Calculated properties

When HfZrTi2O8 (space group I-4) is calculated with DFT-LDA, the calculated band gap is 3.14 eV.

When Ba1 Ca1 O6 Ru2 (space group P4/mmm) (with the lattice vectors of BaCaSn2O6) is calculated with GGA-PBEsol, the calculated band gap is 0.00 eV.

We ran GW (G0W0 from PBE) on Si2N2O (space group Cmc21) and found that its calculated band gap is 7.08 eV.

When ZrO2 (P42/nmc) is measured, the band gap is 5.8 eV (tetragonal). When tetragonal zirconia is calculated with HSE, the calculated band gap is 5.75 eV.

We ran r²SCAN on Al1 Ga1 In1 O6 Sc1 (space group R3) and found that its calculated band gap is 3.94 eV.

When an ultrathin sheet of Mo2 Nb2 S5 Se3 (both in-plane lattice constants changed by +1%) is calculated with DFT-LDA, the calculated band gap is 0.00 eV.

When PtPdSi2 (space group Pm) is calculated with SCAN, the calculated band gap is 0.00 eV.

Experiment gives unstrained ZrB (cubic, Fm-3m) a band gap of 0 eV (a metal, no gap). We ran PW91 on NaCl-type zirconium monoboride (with the lattice vectors of ZrC) and found that its calculated band gap is 0.00 eV.